Zr₃NiO (space group Cmcm), -1% biaxial strain in the (001) plane / r²SCAN / a-axis lattice constant: 3.302 Å / unit-cell edge length b: 10.84 Å / unit cell dimension c: 8.851 Å / volumetric mass density: 7.307 g cm⁻³ / average nearest-neighbor distance ⟨d_NN⟩: 2.354 Å / shortest Ni–neighbor distance in the first coordination shell: 2.638 Å
Ba₃MoO₆ (space group C2/m), +0.75% biaxial strain in the (001) plane / r²SCAN / a-axis lattice constant: 10.58 Å / unit-cell edge length b: 6.137 Å / unit cell dimension c: 6.300 Å / volumetric mass density: 5.910 g cm⁻³ / average nearest-neighbor distance ⟨d_NN⟩: 2.149 Å / shortest O–neighbor distance in the first coordination shell: 1.930 Å
cubic aluminum phosphide, +2.4% uniaxial strain along [111] / r²SCAN / a-axis lattice constant: 5.506 Å / volumetric mass density: 2.307 g cm⁻³ / average nearest-neighbor distance ⟨d_NN⟩: 2.377 Å / shortest Al–neighbor distance in the first coordination shell: 2.377 Å / largest Al–ligand distance in the first coordination shell: 2.405 Å / average transverse strain: -0.464 % [experiment: unstrained AlP (F-43m): a = 5.463 Å (synthesised from stoichiometric elements, X-ray diffraction); unstrained AlP (cubic, F-43m): density 2.4 g/cm³ (300 K)]
BaScO3 (space group Pm-3m) / r²SCAN / a-axis lattice constant: 4.176 Å / volumetric mass density: 5.251 g cm⁻³ / average nearest-neighbor distance ⟨d_NN⟩: 2.261 Å